DFT results

Al₄SiC₄ (P6₃mc, no. 186), under uniaxial strain of +2.25% in the [112̄0] direction, other dimensions fixed by DFT-PBEsol → energy relative to the unstrained structure 6.120 meV atom⁻¹, uniaxial tensile stress (negative in compression) 7.593 GPa
barium aluminum tantalate (Ba₂AlTaO₆) (Fm3̄m, no. 225) by DFT-PBEsol (remark: without LO-TO splitting) → highest-frequency Γ mode without LO–TO splitting 782 1/cm
RbVTe3 (C2221) by DFT (r2SCAN) → density of states within about 0.2 eV of the Fermi energy 0.237 states/eV per atom, Hill-averaged shear modulus G_H 8.93 GPa, aggregate Young's modulus Y (VRH) 23.14 GPa, isotropic Poisson ratio (VRH) 0.295, polycrystalline longitudinal sound velocity 2.428 km s⁻¹, polycrystalline shear wave velocity 1.309 km s⁻¹
Mn₂VO₄ (C2/m, no. 12) by DFT-PBEsol (remark: not the ground state) → softest optical mode frequency at q = 0 (negative if unstable) 86.57 1/cm
CaAuSi₃ (I4mm, no. 107) by N12 → formation enthalpy -0.34 eV/atom
Mg2RuInGa2 (C2/m) by hybrid DFT (HSE06) → volume per atom 18.0 Å³ per atom
Li3AgI4 (I-42m) by DFT-PBEsol → softest optical mode frequency at q = 0 (negative if unstable) 34.49 1/cm, relative permittivity ε_r (electronic contribution, averaged over directions) 3.728, directionally averaged long-wavelength refractive index 1.931, n_e − n_o -0.003
CSi₁₁ (Pmm2, no. 25) by GFN1-xTB (tight binding) → volume per atom 19.9 Å³ per atom
NbCoNiAl (F4̄3m, no. 216), uniaxial strain ∥ [111]: -1% by DFT (r2SCAN) (remark: without LO-TO splitting) → highest-frequency Γ mode without LO–TO splitting 321 1/cm
hexagonal chromium disilicide, under uniaxial strain of +4.5% in the [112̄0] direction, other dimensions fixed by WC → computed E_gap 0.30 eV; vs observed: unstrained CrSi2 (C40, P6222): band gap = 0.35 eV (single crystal)
K₂InH₅ (P4/mmm, no. 123) by DFT (LDA) → formation enthalpy -0.15 eV/atom
Ca₂RhNi₂ (Immm, no. 71) by hybrid DFT (HSE06) → density of states within about 0.2 eV of the Fermi energy 0.289 states/eV per atom
ordered AlP₀.₂₅As₀.₇₅ (R3m, no. 160) by DFT (r2SCAN) → softest optical mode frequency at q = 0 (negative if unstable) 65.18 1/cm, orientation-averaged phonon thermal conductivity at 300 K 62.15 W/(m K), κ_L (⊥ c, 300 K) 70.11 W/(m K), isotropic average of the lattice thermal conductivity tensor at 300 K in the absence of isotopic disorder 62.15 W/(m K)
AlB2-type chromium diboride, biaxially strained by +2.25% in the (112̄0) plane by hybrid DFT (HSE06) → softest optical mode frequency at q = 0 (negative if unstable) 393.7 1/cm
CsScO₂ (P6₃/mmc, no. 194) by hybrid DFT (HSE06) → volume per atom 16.0 Å³ per atom
lutetium nickel borocarbide (LuNi₂B₂C) (I4/mmm, no. 139) by AM05 → volume per atom 10.3 Å³ per atom
Sn₃S₃Se₂Te (R3, no. 146) by DFT (LDA) (remark: doubtful: the gap is so narrow that the bands may be inverted) → harmonic mean of the directional hole effective masses 0.546 m_e
manganese diboride (MnB₂) (P6₃/mmc, no. 194) by r2SCAN+rVV10 → density of states within about 0.4 eV of the Fermi energy 0.396 states/eV per atom, degree of spin polarisation around E_F 25.21 %, largest on-site spin moment 1.965 μB; vs observed: MnB2 (P6/mmm): ordered moment = 2.6 μB (for Mn, 77 K)
CaLaZn₂As₂ (P3̄m1, no. 164) by optB88-vdW (remark: doubtful: the average over energy may be far from the value at the Fermi level itself, and can even change the other way) → density of states within about 0.2 eV of the Fermi energy 0.558 states/eV per atom
La₂LuZr₃Ga₄ (C222, no. 21) by DFT (LDA) (remark: doubtful: it includes the strain energy of another functional's geometry) → ΔE_mix vs. I4/mmm LaLu₂Ga₂ and I4/mmm LaZr₂Ga₂ 19.57 meV atom⁻¹
Zr₂Ag₃ (P4/nmm, no. 129), biaxially strained by -2% in the (100) plane by r2SCAN+SOC → density of states within about 0.2 eV of the Fermi energy 0.557 states/eV per atom
Cu2InAlSe4 (I-4) by hybrid DFT (HSE06) → formation enthalpy -0.70 eV/atom
VNb3C2N2 (P3m1) by DFT-PBEsol → compression modulus 308 GPa
ZrTi₅O₆ (P6̄2m, no. 189) by hybrid DFT (HSE06) → formation enthalpy -2.68 eV/atom
YLuCu₂Te₄ (P2/m, no. 10) by PET-OMat-S (machine-learned potential) → compression modulus 40 GPa
MgLa₂SnO₆ (R3̄, no. 148), uniaxial strain ∥ [0001]: +0.8% by optPBE-vdW → softest optical mode frequency at q = 0 (negative if unstable) -40.76 1/cm
V₃W₅ (Im3̄m, no. 229) by optB88-vdW → computed E_gap 0.00 eV
V₃Ru (Pm3̄n, no. 223) by hybrid DFT (HSE06) → density of states within about 0.2 eV of the Fermi energy 0.522 states/eV per atom
MgLiAgTiSe₄ (I4̄, no. 82) by DFT (r2SCAN) → volume per atom 25.4 Å³ per atom
Sn₅Si₂C (P3m1, no. 156), P = 4 GPa by GFN1-xTB (tight binding) (remark: without LO-TO splitting) → highest-frequency Γ mode without LO–TO splitting 800 1/cm
BaZn₃Al (I4mm, no. 107) by r2SCAN+rVV10 → formation enthalpy -0.20 eV/atom
HfAuGa (F4̄3m, no. 216) by WC (remark: doubtful: it includes the strain energy of another functional's geometry) → formation enthalpy -0.53 eV/atom